DFT results

| Crystal | Space group | System | Functional | Remark | Result |
|---|---|---|---|---|---|
| CaHf₄N₆ | Cmcm | (130) face | DFT-r2SCAN | on (130), C next to Hf, H to N | EFS(CH₄ dissociation, adjacent fragments, r²SCAN) -0.46 eV |
| Ba₂Sr₂O(O₂)₃ | P4/m | - | r2SCAN+rVV10 | - | average volume per atom 16.7 Å^3/atom |
| Ni₇Si | Fm-3m | - | DFT-r2SCAN | - | bulk modulus 224 GPa |
| BaCa₇Mn₁₅BeP₁₆ | Cm | - | DFT-r2SCAN | - | shear modulus μ 45 GPa; modulus of elasticity 110 GPa |
| Mn6Co5Ga | Cmmm | - | DFT-r2SCAN | - | bulk modulus 152 GPa |
| SrNiBN | P4/nmm | - | r2SCAN+rVV10 | - | E_surf for the lowest-energy termination of the most easily formed face 0.70 J m-2; work function Φ for the most stable facet and termination 1.84 eV |
| Mg₃CdO₄ | I4/mmm | interstitial F (Fᵢ) | the study of a defect (r2SCAN, against HSE06's band edges, with one trapped carrier's self-interaction removed) | - | defect formation enthalpy at mid-gap EF under the growth conditions most favourable to the defect 2.37 eV; formation energy of interstitial F at mid-gap, referenced to elemental F -0.96 eV |
| Ba₃SiO | P6₃cm | - | DFT-HSE06 | - | average volume per atom 30.8 Å^3/atom |
| Ca5Sn2 | Cccm | (112) surface | DFT-r2SCAN | - | WF 3.12 eV |
| Co₄Ru₂OsGa₅ | P4/mmm | - | DFT-r2SCAN | - | formation energy -0.15 eV/atom |
| Pd₃Hg₇ | Im-3m | - | DFT-r2SCAN | - | mass density 13.05 g/cc; formation energy ΔEcp relative to the most competing phases 82 meV per atom; cohesive energy Ec 1.64 eV/atom; total density of states (TDOS) at EF 0.40 per eV per atom |
| LuBiO2 | R-3m | neutral O vacancy | the RPA on a vacancy (on r2SCAN's orbitals, as a correction to PBEsol) | - | RPA-corrected E_f(V_O) 4.64 eV |